With HSE06@PBE, we obtain for aragonite-type lead carbonate (010) (t_film = 7.9 Å) a calculated minimum direct band gap of 5.262 eV. As measured, bulk PbCO3 (Pnma) has a band gap of 4.4 eV.
With GGA-PBE, we obtain for Zn3Tl3Al2GaO12 (Cm) an average electron effective mass of 0.18 m₀.
Calculations on tetragonal LaIr2As2 (P4/nmm) with GGA-PBE yield a formation energy per atom of -0.77 eV/atom.
Calculations on the (001) facet of cubic magnesia (MgO) (Fm-3m) (t_film = 17.0 Å) with WC yield an E_vac − E_VBM of 5.26 eV. In the lab, MgO (Fm-3m) shows an ionisation energy of 6.7 eV (MIES).
Calculations on a neutral Ti vacancy in CsTiF3 (Pm-3m) (40-atom cell) with GGA-PBEsol (remark: doubtful) yield a DOS within ~0.4 eV of EF of 0.609 states/eV per atom and a spin polarization around the Fermi energy of 65.12 %.
Calculations on L12 Ni3Fe (111) (t_film = 6.0 Å) with GGA-PBE (remark: doubtful) yield a spin polarization around the Fermi energy of -51.58 %.
With MACE-MPA-0+D3(BJ) (machine-learned potential), we obtain for a 2D slab of monoclinic Bi2Br3I3 (Cm) (number of layers: 2) an energy of cleavage of 0.16 J m-2.
Calculations on orthorhombic TiFeH2 (Cmmm) with optB86b-vdW (remark: doubtful) yield a DOS within ~0.4 eV of EF of 0.670 states/eV per atom.
Calculations on a 2D slab of MgCdICl3 with LDA yield an electron affinity χ of 3.70 eV.
Calculations on tetragonal Nb3MoCN2 (I4mm) with r²SCAN yield a lattice parameter a of 4.397 Å, a c-axis lattice parameter of 8.604 Å, a density of 8.280 g/cm^3, a ⟨dNN⟩ of 2.139 Å and a minimum distance between any two atoms of 2.138 Å.
Calculations on monoclinic MnSe2O6 (P21/c) with WC yield a maximum local spin moment of 2.672 Bohr magnetons.
With PBE+D3(BJ), we obtain for the (10-10) facet of trigonal lutetium trifluoride (LuF3) (P-3m1) (t_film = 6.6 Å) an electron affinity χ of 2.01 eV.
Calculations on monoclinic Ni2GeSi (P21/m) with SevenNet-0 (machine-learned potential) (remark: without LO-TO splitting) yield a highest Γ-point phonon frequency of 338 cm⁻¹.
Calculations on trigonal Ga2AlBAs4 (11-20) (P3m1) (t_film = 5.8 Å) with PBE+D3(BJ) yield an E_vac − E_VBM of 5.05 eV.
Calculations on monoclinic LaCu2InO4 (010) (C2/m) (t_film = 5.5 Å) with GGA-PBE yield a calculated VBM–CBM gap of 0.96 eV.
With r²SCAN, we obtain for hexagonal PdNiSi (10-10) (P-62m) (t_film = 21.3 Å) a vacuum work function of 4.74 eV.